CoNi3Si8 (space group Cmmm), Si_Ni⁰ defect (site 1 of 2), 24-atom cell, from the pure elements / PBE / formation energy: 3.0 eV
AuAlGa (space group F-43m) / r2SCAN / density of states within about 0.4 eV of the Fermi energy: 0.281 states/eV per atom / alloy formation enthalpy from the Fm-3m parent compounds AuAl2 and AuGa2: 2.088 meV/atom
B4PN3 (space group P-43m), V_P⁰ defect, 64-atom cell, from the pure elements / LDA (remark: doubtful: it includes the strain energy of another functional's geometry) / formation energy: 4.0 eV
WC-type MoP, (11-20) face, 14.6 Å film / SevenNet-l3i5 (machine-learned potential) / surface energy: 1.7 J m-2